DFT (LDA) predicts that an antifluorite dimagnesium carbide(111) slab (18.8 Å thick layer) has a calculated band gap of 1.18 eV.